DFT results

With HSE06-D3(BJ)//r²SCAN+rVV10, we obtain for the reaction PH2* + H* → PH* + H2(g) (elimination from an adsorbed fragment; the group's H leaves with the other site's H) at the two atoms of one dimer (Ge-PH2 and Ge-H) on otherwise hydrogen-terminated Si(001) 2x1 surface (surface cell area 2.36 nm²) (remark: not checked against measurements; the path's product lies well above the lowest) a ΔE_rxn (adsorbed products, before desorption) of 2.13 eV.

With r²SCAN+rVV10, we obtain for the reaction O-H* + MoCp2H2 → O-MoH2(C5H5)* + CpH (MoCp2H2 = bis(cyclopentadienyl)dihydridomolybdenum) on TiN(111) surface with a full O monolayer at bulk-continuation N sites, one in three O present as O-H (0.93 nm² surface unit cell) (remark: not checked against measurements; the gaseous product is hardly bound there) a ΔE_rxn (separated reactants → adsorbed products) of 0.77 eV.

With rev-vdW-DF2, we obtain for the reaction MoO(acac)2(OH)* → MoO2(acac)2* + H* on Mo(321) (acac: acetylacetonate) (remark: this method puts whole depositions too far uphill) a surface reaction energy ΔE, each adsorbate in its own cell of 0.20 eV.

Calculations on the reaction O-MoCl2(OH)2* + H2O → O-MoCl(OH)3* + HCl (co-reactant's ligand exchange; following O-H* + MoCl5 → O-MoCl4* + HCl and then O-MoCl4* + H2O → O-MoCl3(OH)* + HCl and then O-MoCl3(OH)* + H2O → O-MoCl2(OH)2* + HCl; the grafted Mo is bonded to one O of the surface) on α-cristobalite SiO2(101) with 4.9 single silanols per nm² (1.63 nm² cell) with rev-vdW-DF2//r²SCAN+rVV10 (remark: not checked against measurements; other bonds change too) yield an energy of reaction between isolated reactants and isolated products of 0.19 eV, a reaction energy ΔE, separated reactants → adsorbed products (before desorption) of -0.20 eV and a desorption energy of the gas-phase product of 0.40 eV.

Calculations on the reaction Rh(MeCp)(chd)* + O* → Rh(cyclo[CH2CHCHCHCHCH])(MeCp)* + OH* on Rh(211) (chd: 1,3-cyclohexadiene) with RPBE//rev-vdW-DF2 (remark: this method puts whole depositions too far uphill; a bond is so stretched that an adsorbate may be little more than its pieces) yield a surface reaction energy ΔE, each adsorbate in its own cell of -2.23 eV.

Calculations on the reaction dmap* + NH3* → Hdmap* + NH2* on Cu(111) (Hdmap: 1-dimethylamino-2-propanol, dmap: 1-dimethylamino-2-propoxide) with r²SCAN+rVV10//rev-vdW-DF2 (remark: not checked against measurements) yield a surface reaction energy ΔE, each adsorbate in its own cell of 1.00 eV.

Calculations on the surface reaction Al(CH3)F* → Al(CH3)* + F* on the Al-terminated γ-TiAl(110) surface with optB88-vdW//rev-vdW-DF2 (remark: this method puts whole depositions too far uphill) yield a surface reaction energy ΔE, each adsorbate in its own cell of 0.31 eV.

Calculations on cleavage of chlorine from surface-bound RuCl2(CO)2, with RuCl(CO)2 and Cl both staying adsorbed, on RuAl(100) terminated by aluminum with RPBE//rev-vdW-DF2 (remark: this method puts whole depositions too far uphill) yield a surface reaction energy ΔE, each adsorbate in its own cell of -1.09 eV.

With rev-vdW-DF2, we obtain for the reaction CH3CHC(O)CHC* + O* → CH3CC(O)CHC* + OH* on Ru(0001) (remark: not checked against measurements) a surface reaction energy ΔE, each adsorbate in its own cell of 0.93 eV.

With r²SCAN+rVV10//rev-vdW-DF2, we obtain for the surface reaction Al(C2H5)2(ads) + ScI3(ads) → Al(C2H5)2I(ads) + ScI2(ads) on Al/Sc-terminated Al3Sc(111) (remark: this method puts whole depositions too far uphill; an adsorbate has partly split) a surface reaction energy ΔE, each adsorbate in its own cell of 0.71 eV.

With r²SCAN+rVV10//rev-vdW-DF2, we obtain for cyclo[CH(O)CHCH2CHCHCH]* → cyclo[CH(O)CHCHCHCHCH]* + H* on Ir(111) (remark: not checked against measurements) a surface reaction energy ΔE, each adsorbate in its own cell of -0.38 eV.

Calculations on the reaction MoCl5 → MoCl4* + Cl* at a full inhibitor layer of butanethiol (bound by BuSH + OH* → C4H9S* + H2O; 4.1 per nm²) on a-MoO3 with 4.1 OH/nm² (Mo native oxide model) (1.46 nm² surface unit cell) with optB88-vdW//r²SCAN+rVV10 (remark: not checked against measurements; a product has no bond to the surface, and might desorb; a surface atom is drawn up, over an unknown barrier; includes a rearrangement of the surface; may be too low, as electrons probably enter the slab's coarsely sampled conduction band; one patch of a glass that a learned potential made; other bonds change too) yield a ΔE_rxn (separated reactants → adsorbed products) of -0.88 eV.

With r²SCAN+rVV10//rev-vdW-DF2, we obtain for the reaction SiCl2I* → SiClI* + Cl* on Si-terminated NiSi2(111) (remark: not checked against measurements) a surface reaction energy ΔE, each adsorbate in its own cell of 0.05 eV.

With rev-vdW-DF2 on r²SCAN+rVV10 geometries, we obtain for the reaction Si-O + HCl → Si-Cl + H-O of one molecule with one Si-O bond in amorphous organosilica (SiCOH) with a quarter of its siloxane linkages replaced by Si-CH2-Si (represented by Si32C16O48H32) (single site chosen for a low-energy transition state: bond length 1.63 Å, Si under attack with 3 O and 1 C neighbors, departing O with 2 Si neighbors and a bond angle of 130°) (remark: the same calculation in r2SCAN+rVV10 missed its lab check on reaction energies; the glass is a bond-switching model; the attacked bond doesn't fully break) a ΔE_rxn (vs. free molecule + empty glass, negative = favourable) of 0.47 eV.

With optB88-vdW//r²SCAN+rVV10, we obtain for the reaction Ru(chd)(CO)3 → Ru(chd)(CO)2* + CO (Ru(chd)(CO)3 = tricarbonyl(1,3-cyclohexadiene)ruthenium) on amorphous HfO2 with 6.7 OH/nm² (1.19 nm² surface unit cell) (remark: not checked against measurements; one patch of a glass that a learned potential made) a ΔE_rxn (separated reactants → adsorbed products) of 0.01 eV, a ΔE, separated reactants → separated products of 0.21 eV and an E_des of the gaseous product of 0.19 eV.

With optB88-vdW//rev-vdW-DF2, we obtain for the MoSi2(10-11) surface reaction SiH2Cl* → SiH2* + Cl* (hexagonal crystal structure, Si-terminated slab) (remark: not checked against measurements; a pose with a barely broken bond is lower) a surface reaction energy ΔE, each adsorbate in its own cell of -0.55 eV.